r2SCAN meta-GGA gives AlNi16Co6Y6 in Fm-3m a formation energy from the elements of -0.29 eV per atom.
DFT (PBE) predicts that Ba2PtCl2 in P-3m1 has a formation energy from the elements of -1.77 eV per atom.
r2SCAN meta-GGA gives Li3Au2As2 in R-3m a formation energy from the elements of -0.51 eV per atom.
DFT (PBE) gives CuGd5Sb3 in P63/mcm a formation energy from the elements of -0.87 eV per atom.
r2SCAN+rVV10 predicts that AlH2AsO5 in Cm has a formation energy from the elements of -1.75 eV per atom.
r2SCAN meta-GGA predicts that BaTiO3 (BTO) in Cmc21 has a formation energy from the elements of -3.40 eV per atom. As measured, BaTiO3 (P4mm) has a formation enthalpy of -1659.8 kJ/mol, or -3.4405 eV/atom (298 K).
DFT (PBE) predicts that VRe in Pm-3m has a formation energy from the elements of -0.35 eV per atom.
DFT (PBE) gives YbBa2F6 in P-3m1 a formation energy from the elements of -3.70 eV per atom.
r2SCAN meta-GGA gives Pt2ZrSc in Amm2 a formation energy from the elements of -1.24 eV per atom.
r2SCAN meta-GGA predicts that BaZn2P2O8 in C2 (without spin polarization) has a formation energy from the elements of -2.49 eV per atom.
r2SCAN meta-GGA gives Eu3Pd4Si4 in Immm a formation energy from the elements of -0.85 eV per atom.
r2SCAN meta-GGA gives MnLiTe2 in Pc a formation energy from the elements of -0.57 eV per atom.
r2SCAN meta-GGA predicts that cubic potassium manganese fluoride has a formation energy from the elements of -3.00 eV per atom.
r2SCAN meta-GGA gives AcPbTlSe6 in I4cm a formation energy from the elements of -0.87 eV per atom.
r2SCAN+U gives PdNiK2F6 in P4/nbm a formation energy from the elements of -2.40 eV per atom.
DFT (PBE) predicts that ReB in Cmcm has a formation energy from the elements of -0.08 eV per atom.